Computed values

- Zn2ScPd2 (C2/m): PET-MAD-S 1.6 (machine-learned potential) (remark: doubtful: the cell is unstable against strain in DFT) bulk modulus 86 GPa
- LaGaAl (P-6m2): PET-OMat-S (machine-learned potential) bulk modulus 63 GPa
- Cd2SnSiP4 (I-42m): MACE-MPA-0 (machine-learned potential) bulk modulus 69 GPa
- NbNi4 (I4/m): MACE-MPA-0 (machine-learned potential) bulk modulus 208 GPa